First-principles data

Task: estimate the r2SCAN result for P replacing Sb (P_{Sb}) (3-fold site) in BaSb3 (C2/m) (1 in every 24 substituted).
Answer: electronic DOS in a window of about ±0.4 eV centered on the Fermi energy 0.156 states/eV per atom

Task: estimate the TM result for the (010) surface of CaNi2In2 (C2/m) (11.9 Å film).
Answer: work function φ 3.78 eV

Task: estimate the r2SCAN result for the (100) surface of Au8Sb (I4/mmm) (8.9 Å film).
Answer: work function φ 4.94 eV

Task: estimate the LDA result for VNi2Ga (P4/mmm).
Answer: electronic DOS in a window of about ±0.2 eV centered on the Fermi energy 0.950 states/eV per atom and mean Fermi velocity ⟨v_F⟩ 3.140 10⁵ m/s

Task: estimate the r2SCAN+D3(BJ) result for the (001) surface of Rb3AuSn4 (Pmmn) (13.1 Å film) (remark: doubtful: the gap is so narrow that the bands may be crossed or inverted).
Answer: calculated smallest valence-to-conduction band gap at the same k-point 0.378 eV

Task: estimate the r2SCAN result for AgTeSe4 (P2/c).
Answer: electronic DOS in a window of about ±0.4 eV centered on the Fermi energy 0.415 states/eV per atom

Task: estimate the WC result for Sb substituting for Ti in rock-salt TiN (Fm-3m) (1 in 27) (remark: doubtful: it includes the strain energy of another functional's geometry).
Answer: energy of substitution 8.38 eV

Task: estimate the r2SCAN+rVV10 result for the (100) facet of MoWC2 (Imm2) (slab thickness = 5.8 Å).
Answer: work function φ 4.60 eV